Computed values

ZrHf₂S₄Se₂ (C2) by DFT-LDA -> calculated band gap 0.7 eV
Al₂Ga₃InN₆ (C222), neutral interstitial H atom, 24-atom simulation cell by DFT (PBEsol) -> calculated widest gap near the Fermi level 1.695 eV, calculated gap between filled and empty levels 0.000 eV
Zn₃Hg₂Se₄Te (010) surface (Imm2), d_slab = 6.3 Å by r2SCAN meta-GGA -> calculated smallest direct gap 0.856 eV
Sn₂CuSb₃ (Cc), In-for-Sn substitution (site 2 of 2), site fraction 1/12 by DFT (PBEsol) -> density of states within about 0.4 eV of the Fermi level 0.193 states/eV per atom
Cu₄Pt₂Co (010) surface (Immm), d_slab = 3.6 Å by EAM (force field) -> surface energy 2.3 J/m2
GaIn₅Y₆ (Cmmm) by DFT (PBEsol) -> bulk modulus 65 GPa
ScTeI (P3m1), sheet, 4 layers by rVV10 (remark: doubtful) -> electron affinity 3.9 eV
Ga₂InLa₄ (101̄1) surface (R3̄m), d_slab = 8.9 Å by mBEEF -> work function 2.9 eV